Calculated properties

* antifluorite potassium oxide: AFQMC on cohesion (against r2SCAN) AFQMC correction to the cohesive energy -0.02 eV/atom
* MnCoB3 [Cmcm, orthorhombic]: r2SCAN (remark: the magnetic order is undecided) largest atom-resolved magnetic moment 2.29 μ_B, saturation magnetization 0.00 T, absolute DOS spin polarization at EF 0.00 %, ferromagnetic stabilization energy relative to the lowest competing magnetic order -3 meV per magnetic atom